Computed values

- tetragonal barium terbium niobium oxide Ba<sub>2</sub>TbNbO<sub>6</sub> [I4/m], (100) surface plane, 11.9 Å thick layer: r2SCAN IP 3.38 eV
- Ni<sub>2</sub>SeS<sub>3</sub>, nanosheet: HISS IP 6.12 eV
- TiGeO4 [I-4m2], (100) surface, 9.3 Å film: HSE06 IP 8.01 eV
- hexagonal YH3O3 [P63/m], (10-10) surface, 10.8 Å film: WC IP 5.62 eV
- HgZnSeTe [Pmn21], (100) surface, 4.3 Å film: HSE06 IP 5.97 eV
- CuInSTe [Cc], (010) surface, 8.2 Å film: HSE06 IP 5.59 eV
- wolframite-type NbGaO<sub>4</sub>, (001) surface plane, 7.4 Å thick layer: r²SCAN+D3(BJ)-ATM IP 7.05 eV
- RhNaF6 [Fm-3m, No. 225], (001) facet, film 12.5 angstroms in thickness: HSE06 IP 9.47 eV
- trigonal InSiTe<sub>3</sub> [P-31m], nanosheet, number of layers: 1: HSE12s IP 5.73 eV
- rhombohedral cobalt molybdenum silicide Co<sub>2</sub>MoSi<sub>3</sub> [R3m], (11-20) surface plane, 9.5 Å thick layer: r2SCAN IP 4.69 eV
- orthorhombic AlSiP<sub>3</sub> [Pnma], (001) surface plane, 6.1 Å thick layer: SOGGA IP 5.10 eV
- monoclinic Ti<sub>2</sub>GeO<sub>6</sub> [C2/c], (110) surface plane, 7.7 Å thick layer: HSE06 IP 9.14 eV
- monoclinic Sn<sub>2</sub>Pb<sub>3</sub>Se<sub>2</sub>Te<sub>3</sub> [C2/m], (110) surface plane, 8.3 Å thick layer: rSCAN IP 4.83 eV
- monoclinic sodium mercury selenide NaHgSe [C2/m], (010) surface plane, 13.4 Å thick layer: HSE06 IP 5.31 eV
- ScLuS<sub>2</sub>Br<sub>2</sub>, substitutional I impurity at the Br site (next to 2 Lu) in a sheet, 1 of 12 replaced: r2SCAN (remark: doubtful) IP 7.05 eV
- perovskite HfCaS<sub>3</sub>, (100) surface plane, 10.4 Å thick layer: HSEsol IP 6.74 eV
- monoclinic PoHgSe<sub>2</sub> [C2/m], nanosheet, layer count 3: MGGAC IP 5.42 eV
- InGeS<sub>3</sub>, nanosheet: r²SCAN+SOC IP 6.60 eV
- trigonal Zn<sub>2</sub>MgSSe<sub>2</sub> [P3m1], (11-20) surface plane, 4.0 Å thick layer: optPBE-vdW IP 6.13 eV
- triclinic In<sub>2</sub>SiS<sub>2</sub>Se [P-1], nanosheet, layer count 2: SCAN IP 4.90 eV
- rhombohedral tin mercury selenide SnHgSe<sub>2</sub> [R3m], nanosheet, layer count 2: HSE06+D3(BJ) (remark: doubtful) IP 4.31 eV
- monoclinic lithium niobium oxide Li<sub>2</sub>NbO<sub>3</sub> [C2/m], (010) surface plane, 8.8 Å thick layer: HSE06 IP 4.76 eV
- Si2Te2I [P-1], sheet, 4 layers: rVV10 IP 4.92 eV
- CuC<sub>4</sub>N<sub>2</sub>H<sub>4</sub>Cl<sub>2</sub>, substitutional Hg impurity at the Cu site in a sheet, 1 of 4 replaced: LDA IP 5.64 eV